Simulation summary

Crystal	Space group	Method	net magnetic moment μ [Bohr magnetons per atom]
Co5NbTe4	Cm	DFT-r2SCAN	0.20